First-principles data

Task: estimate the the study of a defect (r²SCAN, against HSE06's band edges) result for substitutional nitrogen on the oxygen site in monoclinic ScRhV₂O₈ (space group C2/m).
Answer: defect's formation energy in mid-gap, under the growth that favours it 3.38 eV, peak energy of the acceptor's emission 1.36 eV and defect's classical barrier to capture 1.05 eV

Q: What does r²SCAN give for PdAsP (space group Cc)?
A: The density is 6.38 g/cm³ and the cohesive energy is 3.84 eV/atom.

Task: estimate the PBE in a virtual crystal result for W–6Os strained −1% glide, +1% normal.
Answer: shear modulus 152 GPa, tetragonal shear modulus C′ 157 GPa and Peierls stress 0.569 GPa

Task: estimate the VASP (PBEsol) result for strained Si:B (N_B = 3×10¹⁴ cm⁻³, ε = −0.55%) (remark: the next with an even envelope).
Answer: splitting to the next level 15.3 meV

Task: estimate the r²SCAN+rVV10 result for defect chalcopyrite zinc gallium telluride (space group I4̄).
Answer: formation energy -0.45 eV per atom

Task: estimate the vdW-DF-cx result for trigonal LaAlI (space group P3̄m1).
Answer: formation energy -0.98 eV per atom

Q: What does VASP (PBEsol with hybrid band edges) give for WS₂ doped to 10^20.6 cm⁻³ with tantalum and grown at 525 °C in 10^0 bar of hydrogen with the anion chemical potential a fraction 0.6 of the way from the anion-poor to the anion-rich limit (remark: hydrogen from H2 or its compound with the anion, whichever gives it the lower chemical potential)?
A: The log10 of the holes per cm³ is 20.54, the acceptor level is 0.203 eV, the log10 of the compensating charge per cm³ is 15.46 and the supersaturation is 0.284 eV.

Q: What does r²SCAN give for triclinic Cs₃Mg(PH₂)₂(PO₄) (space group P1̄)?
A: The theoretical band gap is 2.44 eV.

Q: What does HSE give for trigonal BaAlSnH (space group P3m1)?
A: The theoretical least direct gap is 1.58 eV.

Task: estimate the r²SCAN result for monoclinic zinc pyrophosphate (space group P2₁/c).
Answer: hole self-trapping energy 0.69 eV and depth of the self-trapped hole's level 2.15 eV

Q: What does our DFT code (LDA) give for Ag on 2-plane MgS on InP(110)?
A: The electron barrier is 0.932 eV, the log10 of the density of mid-gap states is 13.07 per eV and cm², the work of separation is 1.34 J/m² and the pinning slope S is 0.44.

Task: estimate the r²SCAN+rVV10 result for MgHgGeS4 (space group I-4).
Answer: volume 22.9 Å³ per atom

Task: estimate the r²SCAN+rVV10 result for monoclinic BeW₂S₇ (111) (space group C2) (remark: may be polar).
Answer: surface energy 0.24 J/m²

Task: estimate the r²SCAN result for LiSnP3O9 (space group P-1).
Answer: volume 12.7 Å³ per atom

Task: estimate the r²SCAN+rVV10 result for half-Heusler titanium nickel tin (space group F4̄3m).
Answer: formation energy -0.60 eV per atom

Task: estimate the r²SCAN result for orthorhombic AcInGe (112) (space group Imma).
Answer: surface energy 0.68 J/m²